| Crystal | Case | Method | Remark | Result |
|---|---|---|---|---|
| w-CuI with a 180° domain wall on (31-40) | IDB* model, kink interval 3½ cells, step mechanism: kink motion | r2SCAN+rVV10 | not checked against measurements; a lower form on the path isn't counted | γDW 13 mJ/m²; ΔE‡ for a one-step displacement of the whole domain wall, per wall area 38.0 mJ/m²; field for barrierless sideways motion of the domain wall as a whole at T = 0 K 42 MV/cm |
| the 180° domain wall on (10-10) in wurtzite BeO | the zigzag inversion boundary IDB*, at +2% biaxial strain across the polar axis | r2SCAN | not checked against measurements | γDW 198.3 mJ/m²; ΔE‡ for a one-step displacement of the whole domain wall, per wall area 457.4 mJ/m²; polarization jump across the domain wall 237.2 μC/cm² |
| w-GaN with a 180° domain wall on (31-40) | an IDB* broken by a kink at every 3.5 cells, which steps forward by shifting these kinks along, with both directions across the polar axis strained by -2% | HSE06 on r2SCAN+rVV10 geometries | not checked against measurements | γDW 387.3 mJ/m²; ΔE‡ for a one-step displacement of the whole domain wall, per wall area 180.0 mJ/m² |
| the 180° domain wall on (11-20) in wurtzite MgTe | the armchair inversion boundary, at -3% biaxial strain across the polar axis | LDA on r2SCAN+rVV10 geometries | not checked against measurements | γDW 109 mJ/m²; ΔE‡ for a one-step displacement of the whole domain wall, per wall area 107.0 mJ/m² |
| the 180° domain wall on (11-20) in wurtzite Al0.583Sc0.208Y0.208N | the armchair inversion boundary, one random arrangement of 240 sites | PBEsol on r2SCAN+rVV10 geometries | not checked against measurements | γDW 167 mJ/m²; average domain wall migration barrier per unit area for a one-step advance of a flat wall 118 mJ/m² |
| 180° domain wall on (010) in polar orthorhombic (Pca21) Hf0.5Zr0.5O2 | with the tetragonal pattern kept and the polar layers shifted by half a cell, cations ordered in planes that alternate along c | r2SCAN+rVV10 | not checked against measurements | γDW 338.9 mJ/m²; DW motion barrier for a uniform one-step displacement of the whole wall, O confined to its cation tetrahedron 94.2 mJ/m²; field needed for barrier-free propagation of the wall as a whole at T = 0 K (oxygen stays in the same cation tetrahedron) 4.4 MV/cm; polarization change across the domain wall, O staying in its cation tetrahedron 107.8 μC/cm²; excess thickness due to the domain wall 8 pm |
| 180° domain wall on (010) in polar orthorhombic (Pca21) HfO2 | Pbca-like wall (tetragonal pattern reversed, polar layers in register), +1% biaxial strain across the polar axis | r2SCAN | not checked against measurements | γDW -3.2 mJ/m²; domain-wall migration barrier for a one-step move of the whole wall, oxygen crossing the cation plane 257.1 mJ/m²; ΔP across the domain wall (oxygen crossing the cation plane) 141.5 μC/cm² |
| 180° domain wall on (010) in polar orthorhombic (Pca21) Hf0.125Zr0.875O2 | tetragonal pattern uninterrupted at the wall, in-register polar layers, 216-site random-alloy model, one configuration only | HSE06 on r2SCAN+rVV10 geometries | not checked against measurements; a lower form on the path isn't counted | γDW 263 mJ/m²; mean barrier for the wall to move one step, held flat (with oxygen staying in its cation tetrahedron) 20 mJ/m² |
| 180° domain wall on (100) in polar orthorhombic (Pca21) ZrO2 | with the tetragonal pattern reversed and the polar layers in register | HSE06 on r2SCAN+rVV10 geometries | not checked against measurements | γDW 302.8 mJ/m²; DW motion barrier for a uniform one-step displacement of the whole wall, O confined to its cation tetrahedron 822.7 mJ/m² |
| w-Zn0.917Mg0.083O with a 180° domain wall on (10-10) | zigzag inversion domain boundary (IDB*), single random configuration of 216 sites | HSE06 on r2SCAN+rVV10 geometries | not checked against measurements | γDW 142 mJ/m²; average domain wall migration barrier per unit area for a one-step advance of a flat wall 230 mJ/m² |
| (101)-oriented head-to-tail 90° domain wall in the Pca21 phase of Zr0.75Hf0.25O2 | a twin that exchanges a and c, by the operation (c,-b,a), cations ordered with one Hf in each 12-atom cell | PBEsol | not checked against measurements | γDW 553.7 mJ/m²; DW motion barrier for a uniform one-step displacement of the whole wall, O confined to its cation tetrahedron 56.2 mJ/m²; polarization change across the domain wall, O staying in its cation tetrahedron 75.6 μC/cm² |
| the 180° domain wall on (11-20) in wurtzite GaP | the armchair inversion boundary, at +3% biaxial strain across the polar axis | HSE06 on r2SCAN+rVV10 geometries | not checked against measurements | γDW 220.6 mJ/m²; ΔE‡ for a one-step displacement of the whole domain wall, per wall area 261.0 mJ/m² |
| w-Al0.870B0.130N with a 180° domain wall on (21-30) | IDB* domain wall, kink-to-kink distance 2½ cells, step carried by the kinks already present, one random site decoration over 216 sites | HSE06 on r2SCAN+rVV10 geometries | not checked against measurements | γDW 263 mJ/m² |
| w-Al0.926Sc0.037Y0.037N with a 180° domain wall on (10-10) | zigzag inversion domain boundary (IDB*), single random configuration of 216 sites | HSE06 on r2SCAN+rVV10 geometries | not checked against measurements | γDW 209 mJ/m²; average domain wall migration barrier per unit area for a one-step advance of a flat wall 518 mJ/m² |
| w-BN with a 180° domain wall on (31-40) | an IDB* broken by a kink at every 3.5 cells, which steps forward by shifting these kinks along, with both directions across the polar axis strained by -4% | r2SCAN+rVV10 | not checked against measurements | γDW 1086.0 mJ/m²; polarization jump across the domain wall 456.2 μC/cm² |
| R3c LiTaO3 with a 180° domain wall on (11-20) | Y wall, (0001) biaxial strain ε = -1% | PBEsol | not checked against measurements | γDW 74.2 mJ/m²; ΔE‡ for a one-step displacement of the whole domain wall, per wall area 27.3 mJ/m²; polarization jump across the domain wall 122.2 μC/cm² |
| t-Pb0.833Sr0.167TiO3, 180° domain wall, (100) wall plane | a random 180-site arrangement, no configurational averaging | LDA on r2SCAN+rVV10 geometries | not checked against measurements | γDW 149 mJ/m² |
| w-Zn0.750Cd0.250O with a 180° domain wall on (10-10) | zigzag inversion domain boundary (IDB*), single random configuration of 216 sites | PBEsol on r2SCAN+rVV10 geometries | not checked against measurements | γDW 132 mJ/m²; average domain wall migration barrier per unit area for a one-step advance of a flat wall 210 mJ/m² |
| the 180° domain wall on (10-10) in wurtzite InN | the zigzag inversion boundary IDB*, at +4% biaxial strain across the polar axis | r2SCAN+rVV10 | not checked against measurements; one structure has almost no gap | γDW 171.9 mJ/m²; ΔE‡ for a one-step displacement of the whole domain wall, per wall area 210.6 mJ/m² |
| w-Al0.917Ga0.083N with a 180° domain wall on (11-20) | {11-20} inversion domain boundary, 240 sites, one random draw of the alloy disorder | r2SCAN on r2SCAN+rVV10 geometries | not checked against measurements | γDW 291 mJ/m²; average domain wall migration barrier per unit area for a one-step advance of a flat wall 316 mJ/m² |
| the 180° domain wall on (10-10) in wurtzite AlP | the zigzag inversion boundary IDB*, at -3% biaxial strain across the polar axis | LDA on r2SCAN+rVV10 geometries | not checked against measurements | γDW 251 mJ/m²; ΔE‡ for a one-step displacement of the whole domain wall, per wall area 516.7 mJ/m² |
| w-Ga0.750Y0.250N with a 180° domain wall on (10-10) | zigzag inversion domain boundary (IDB*), single random configuration of 216 sites | r2SCAN on r2SCAN+rVV10 geometries | not checked against measurements | γDW 161 mJ/m²; average domain wall migration barrier per unit area for a one-step advance of a flat wall 378 mJ/m² |
| the 180° domain wall on (10-10) in wurtzite Zn0.750Be0.250O | the zigzag inversion boundary IDB*, one random arrangement of 216 sites | LDA on r2SCAN+rVV10 geometries | not checked against measurements | γDW 192 mJ/m²; average domain wall migration barrier per unit area for a one-step advance of a flat wall 311 mJ/m² |
| the 180° domain wall on (10-10) in wurtzite ZnSe | the zigzag inversion boundary IDB*, at +3% biaxial strain across the polar axis | LDA on r2SCAN+rVV10 geometries | not checked against measurements | γDW 117.5 mJ/m²; ΔE‡ for a one-step displacement of the whole domain wall, per wall area 215.7 mJ/m² |